DD-r2SCAN predicts that C on O's site in monoclinic HfO2 (P21/c) (in its lowest form at each charge) (remark: not checked against measurements) has a relaxation volume in charge state +1 with the Fermi level at the valence band maximum of 2.0 Å³ and a V_rel (q = +1, EF = CBM) of 3.3 Å³.
scalar-relativistic r2SCAN predicts that the aluminum–potassium neutral-atom pair in isolation (lowest electronic state found, head-on collision, by centre-of-mass energy) (remark: not checked against measurements) has a r_min at 1 eV of 2.216 angstrom, a r_min at 3 eV of 1.926 angstrom, a r_min at 10 eV of 1.555 angstrom, a r_min at 30 eV of 1.252 angstrom, a r_min at 100 eV of 0.936 angstrom and a r_min at 300 eV of 0.642 angstrom.